rev-vdW-DF2 predicts that an ordered monolayer of the alkene C10H20 (Si-H* + R-CH=CH2 → Si-CH2CH2R*, R = octyl) on hydrogen-terminated silicon (111) surface with a single hydrogen atom on every outermost silicon atom (Γ = 3.13 molecules nm⁻², 2/cell) (remark: this kind of calculation missed its lab check) has a d_SAM (top uncoated-surface atom to top adsorbate atom, excl. H) of 8.6 angstrom.

rev-vdW-DF2 predicts that an ordered monolayer of the thiol C8H18S (R-SH → RS* + H*, R = octyl, H* on a surface anion) on bare AlN(10-10) (3.24 molecules per nm², 1 per cell) (remark: this kind of calculation missed its lab check) has a d_SAM (top uncoated-surface atom to top adsorbate atom, excl. H) of 8.3 angstrom.

rev-vdW-DF2 gives an ordered monolayer of the carboxylic acid C13H23F3O2 (R-COOH → RCOO* + ½ H2, R = 12,12,12-trifluorododecyl) on unmodified ruthenium (0001) (Γ = 3.17 molecules nm⁻², 1/cell) (remark: this kind of calculation missed its lab check) a d_SAM (top uncoated-surface atom to top adsorbate atom, excl. H) of 12.9 angstrom.

rev-vdW-DF2 gives an ordered monolayer of the phosphonic acid C12H24F3O3P (R-PO(OH)2 → RPO3H* + H*, R = 12,12,12-trifluorododecyl, H* on a surface anion) on bare Cu2O(111) surface (Γ = 2.15 molecules nm⁻², 2/cell) (remark: this kind of calculation missed its lab check; a non-stoichiometric surface may be more stable; a proton has passed between the heads, so the equation gives their average form; includes a rearrangement of the surface) a d_SAM (top uncoated-surface atom to top adsorbate atom, excl. H) of 9.6 angstrom.

rev-vdW-DF2 gives an ordered monolayer of the phosphonic acid C8H19O3P (R-PO(OH)2 → RPO3H* + H*, R = octyl, H* on a surface anion) on bare monoclinic HfO2(001) (3.79 molecules per nm², 1 per cell) (remark: this kind of calculation missed its lab check) a d_SAM (top uncoated-surface atom to top adsorbate atom, excl. H) of 8.7 angstrom.

rev-vdW-DF2 gives an ordered monolayer of the phosphonic acid C11H25O3P (R-PO(OH)2 → RPO3H* + H*, R = undecyl, H* on a surface anion) on clean TiO2 anatase (101) (Γ = 5.17 molecules nm⁻², 2/cell) (remark: this kind of calculation missed its lab check; protons moved, so the layer isn't quite the equation's product) a d_SAM (top uncoated-surface atom to top adsorbate atom, excl. H) of 15.6 angstrom.

rev-vdW-DF2 gives an ordered monolayer of the thiol C11H22S (R-SH → RS* + ½ H2, R = undec-10-enyl) on unmodified molybdenum (110) (Γ = 4.09 molecules nm⁻², 2/cell) (remark: this kind of calculation missed its lab check) a d_SAM (top uncoated-surface atom to top adsorbate atom, excl. H) of 12.2 angstrom.

rev-vdW-DF2 gives an ordered monolayer of the phosphonic acid C10H6F17O3P (R-PO(OH)2 → RPO3* + H2, R = 1H,1H,2H,2H-perfluorodecyl) on bare W(110) (2.36 molecules per nm², 1 per cell) (remark: this kind of calculation missed its lab check) a d_SAM (top uncoated-surface atom to top adsorbate atom, excl. H) of 11.6 angstrom.

rev-vdW-DF2 gives an ordered monolayer of the amine C4H11N (R-NH2 → RNH2*, R = butyl) on unmodified copper (111) (Γ = 4.55 molecules nm⁻², 1/cell) (remark: this kind of calculation missed its lab check) a d_SAM (top uncoated-surface atom to top adsorbate atom, excl. H) of 6.7 angstrom.

rev-vdW-DF2 gives an ordered monolayer of the thiol C10H5F17S (R-SH → RS* + ½ H2, R = 1H,1H,2H,2H-perfluorodecyl) on unmodified gold (111) (Γ = 2.29 molecules nm⁻², 1/cell) (remark: this kind of calculation missed its lab check; without the metal adatoms that real thiolates bind; without the herringbone reconstruction) a d_SAM (top uncoated-surface atom to top adsorbate atom, excl. H) of 9.9 angstrom.

rev-vdW-DF2 gives an ordered monolayer of the phosphonic acid C4H11O3P (R-PO(OH)2 → RPO3H* + ½ H2, R = butyl) on bare Co(0001) (4.76 molecules per nm², 1 per cell) (remark: this kind of calculation missed its lab check) a d_SAM (top uncoated-surface atom to top adsorbate atom, excl. H) of 7.7 angstrom.

rev-vdW-DF2 predicts that an ordered monolayer of the phosphonic acid C4H11O3P (R-PO(OH)2 → RPO3H* + H*, R = butyl, H* on a surface anion) on bare wurtzite ZnO(10-10) (Γ = 2.39 molecules nm⁻², 2/cell) (remark: this kind of calculation missed its lab check; protons moved, so the layer isn't quite the equation's product) has a d_SAM (top uncoated-surface atom to top adsorbate atom, excl. H) of 5.7 angstrom.